DFT results

Pt2Te3 in R-3m, rhombohedral, Cd_Pt center (next to 3 Pt and 3 Te), on 1 of 16 sublattice sites / mBEEF (remark: doubtful: it includes the strain energy of another functional's geometry) / substitution energy E_sub: 1.5 eV
ilmenite NiTiO3 in R-3, Bi substituting for Ti, 25% Bi / r²SCAN (remark: not the ground state) / calculated maximum gap around the Fermi energy: 1.385 eV / calculated HOMO-LUMO energy gap ΔEHL: 0.000 eV
InGaTe2, freestanding sheet / r²SCAN / lattice parameter a: 4.209 angstrom / separation of the outermost nuclei along the surface normal: 5.264 angstrom
AlSeAt in C2/m, monoclinic, Va_At^{0} center, 36-site supercell / rVV10 / avg. 1NN radial relaxation around the defect (+ outward, − inward): -0.115 angstrom / largest displacement of a host atom: 0.217 angstrom
CsCaSbBr6 in P312, trigonal / MACE-MPA-0 (machine-learned potential) / ΔHf: -1.6 eV atom⁻¹
SrY2Sn9 in P4/mmm, tetragonal, Sb_Sn center (site 1 of 4), on 1 of 18 sublattice sites / r2SCAN-L / electronic density of states near the Fermi level (within about 0.4 eV): 0.510 states/eV per atom
LaCu2GaSn in P4/nmm, tetragonal / GGA-PBEsol / ΔHf: -0.5 eV atom⁻¹
CoTeI in C2/m, monoclinic, freestanding sheet, 1-layer-thick film / DFT-LDA / ionization potential: 5.0 eV
BaSr2Au3Zn6Ga3 in Fmm2, orthorhombic / r²SCAN / mean interatomic distance between strontium and its 18 nearest neighbouring atoms: 3.498 angstrom
InGa5Se2S4 in Cm, sheet, 2 layers / r2SCAN+D3(BJ) (remark: doubtful) / electron affinity χ: 4.2 eV
TiMo3S5Se3 in Cm, monoclinic, S_Mo^{0} center (site 2 of 3), 24-site supercell / OFR2 / electronic density of states near the Fermi level (within about 0.4 eV): 0.399 states/eV per atom
TaCrP in P-62m, hexagonal / r²SCAN / volume: 13 Å³ per atom
Hf3TiIn in Cmcm, orthorhombic / r2SCAN+rVV10 (remark: doubtful: it includes the strain energy of another functional's geometry) / ΔHf: -0.1 eV atom⁻¹
AuAl in I4/mcm, tetragonal / MVS / electronic density of states near the Fermi level (within about 0.2 eV): 0.281 states/eV per atom
V2MoPd, slab cut parallel to the (110) plane, ≈11 Å thick, Pd → Ni substitution at the outermost Pd sites / GGA-PBEsol / work function: 4.6 eV
FePdTe4 in P2/m / GGA-PBEsol / electronic density of states near the Fermi level (within about 0.4 eV): 0.718 states/eV per atom / spin polarization near the Fermi level: -25.51 % / max. atomic spin moment ms: 0.618 μB